{"compound": "CuAl3", "space_group": "R-3m", "method": "EAM (force field)", "volume [A^3/atom]": 16}
{"compound": "Hf₂LaNaO₆", "space_group": "P4/mmm, No. 123", "system": "under 12 GPa pressure", "method": "revPBE+U", "bulk modulus B_0 [GPa]": 205}
{"compound": "Bi₆SeTe₅", "space_group": "P3m1, No. 156", "method": "PET-OMAD-S+D3(BJ) (machine-learned potential)", "lowest zone-center optical phonon frequency (negative if imaginary) [cm^-1]": 24.06}
{"compound": "delafossite CuO₂Sc", "space_group": "R3̄m, No. 166", "method": "PBEsol", "remark": "without LO-TO splitting", "maximum zone-center phonon frequency (no LO-TO splitting) [cm^-1]": 693}